{"compound": "Nb4Mo3Re", "space_group": "Pmmm", "method": "r2SCAN meta-GGA", "4d-projected local density of states at the Fermi level per eV per niobium atom": 0.33, "4d-projected local density of states at the Fermi level per eV per molybdenum atom": 0.57, "5d-projected local density of states at the Fermi level per eV per rhenium atom": 0.41}
{"compound": "FeRh2", "space_group": "P-3m1, #164", "method": "r2SCAN meta-GGA", "3d-projected local density of states at the Fermi level per eV per iron atom": 0.71, "4d-projected local density of states at the Fermi level per eV per rhodium atom": 1.20}
{"compound": "Sn3SbSe6", "space_group": "P21/m", "method": "r²SCAN+rVV10", "5s-projected local density of states at the Fermi level per eV per tin atom": 0.22, "5p-projected local density of states at the Fermi level per eV per tin atom": 0.072, "5s-projected local density of states at the Fermi level per eV per antimony atom": 0.072, "5p-projected local density of states at the Fermi level per eV per antimony atom": 0.091, "4p-projected local density of states at the Fermi level per eV per selenium atom": 0.25}
{"compound": "Tl5AsSe", "space_group": "P2_1/m, #11", "method": "r²SCAN+rVV10", "6s-projected local density of states at the Fermi level per eV per thallium atom": 0.027, "6p-projected local density of states at the Fermi level per eV per thallium atom": 0.14, "4s-projected local density of states at the Fermi level per eV per arsenic atom": 0.035, "4p-projected local density of states at the Fermi level per eV per arsenic atom": 0.25, "4p-projected local density of states at the Fermi level per eV per selenium atom": 0.086}